DFT results

## rutile magnesium fluoride(110) surface (#136), d_slab = 13.1 Å
r2SCAN results
specific surface energy: 0.8 J m-2

## CdZn4Se2Te3 (Cm), (010) surface, 6.3 Å film
r2SCAN results
specific surface energy: 0.4 J m-2

## GaAlNP (P3m1), (11-20) surface, 5.2 Å film
PET-OMat-S (machine-learned potential) results
specific surface energy: 0.6 J m-2

## Zr3AlN(110) surface (#63), d_slab = 9.6 Å
HSE06 results
remark: doubtful: it includes the strain energy of another functional's geometry
specific surface energy: 2.2 J m-2

## indium phosphide(001) surface (#136), d_slab = 18.7 Å
PBEsol results
specific surface energy: 0.7 J m-2
experiment: InP (F-43m): surface energy = 0.86 J/m² (single crystal, (110) face, indentation bend fracture)

## pyrite-type zinc peroxide(110) surface, d_slab = 5.2 Å
SevenNet-l3i5 (machine-learned potential) results
specific surface energy: 1.1 J m-2

## Pt4Ag(10-11) surface (#166), d_slab = 7.2 Å
BEEF-vdW results
remark: doubtful: it includes the strain energy of another functional's geometry
specific surface energy: 1.6 J m-2

## Fe2Ni5(100) surface (#15), d_slab = 10.9 Å
LDA results
remark: doubtful: it includes the strain energy of another functional's geometry
specific surface energy: 3.3 J m-2

## lanthanum diselenide(100) surface (#71), d_slab = 4.3 Å
PET-MAD-S 1.6 (machine-learned potential) results
specific surface energy: 0.6 J m-2

## HfNb2Sb(001) surface (#63), d_slab = 5.3 Å
PBEsol results
specific surface energy: 2.0 J m-2

## Cd3S2Se (Fdd2), (010) surface, 18.8 Å film
r²SCAN+D3(BJ) results
remark: doubtful: it includes the strain energy of another functional's geometry
specific surface energy: 0.5 J m-2

## Ti2TaBi(110) surface (#123), d_slab = 12.3 Å
r2SCAN results
specific surface energy: 1.3 J m-2

## LaPt3Sb(100) surface (#107), d_slab = 12.5 Å
PET-OMat-S (machine-learned potential) results
specific surface energy: 0.8 J m-2

## WRu3(100) surface (#139), d_slab = 7.6 Å
MACE-MPA-0 (machine-learned potential) results
specific surface energy: 2.9 J m-2

## Hf5SnSb2 (I4/mcm), (101) surface, 12.5 Å film
vdW-DF-C09 results
remark: doubtful: it includes the strain energy of another functional's geometry
specific surface energy: 1.6 J m-2

## K2Cd3SnP4(010) surface (#8), d_slab = 6.4 Å
PBEsol results
specific surface energy: 0.5 J m-2

## WIrCo2(110) surface (#63), d_slab = 9.1 Å
optB88-vdW results
remark: doubtful: it includes the strain energy of another functional's geometry
specific surface energy: 3.0 J m-2

## tantalum diarsenide(001) surface (#139), d_slab = 8.5 Å
optB88-vdW results
remark: doubtful: it includes the strain energy of another functional's geometry
specific surface energy: 0.5 J m-2

## Ti3Sb(100) surface (#140), d_slab = 10.4 Å
PBEsol results
specific surface energy: 1.6 J m-2

## Co2Pt3 (I4/mmm), (110) surface, 5.7 Å film
HSE12s results
remark: doubtful: it includes the strain energy of another functional's geometry
specific surface energy: 1.9 J m-2

## Hf5Bi4(001) surface (#87), d_slab = 7.6 Å
PBEsol results
specific surface energy: 1.4 J m-2

## Cr2ZnC(11-20) surface (#166), d_slab = 7.0 Å
r2SCAN results
specific surface energy: 1.8 J m-2

## Pd3As2(010) surface (#72), d_slab = 15.4 Å
PBEsol results
specific surface energy: 0.8 J m-2

## Cd2Hg2ZnTe5(100) surface (#119), d_slab = 9.1 Å
SevenNet-l3i5 (machine-learned potential) results
specific surface energy: 0.1 J m-2

## zircon scandium vanadate(110) surface, d_slab = 12.0 Å
PET-OMat-S (machine-learned potential) results
specific surface energy: 0.7 J m-2

## HfTiCu(100) surface (#129), d_slab = 7.6 Å
PBEsol results
specific surface energy: 2.3 J m-2

## NbPd(110) surface (#123), d_slab = 11.8 Å
PBEsol results
specific surface energy: 2.4 J m-2

## Nb4GeSe8(001) surface (#216), d_slab = 5.2 Å
r2SCAN results
specific surface energy: 0.3 J m-2

## MgAuAg3(001) surface (#63), d_slab = 8.1 Å
EAM (force field) results
specific surface energy: 0.8 J m-2

## NaTl2CrCl6(11-20) surface (#164), d_slab = 13.8 Å
r2SCAN results
specific surface energy: 0.1 J m-2

## Ti4Co(100) surface (#87), d_slab = 10.5 Å
BLYP results
remark: doubtful: it includes the strain energy of another functional's geometry
specific surface energy: 1.5 J m-2

## BaMg2P2O8(10-11) surface (#147), d_slab = 12.0 Å
HSE06 results
specific surface energy: 0.5 J m-2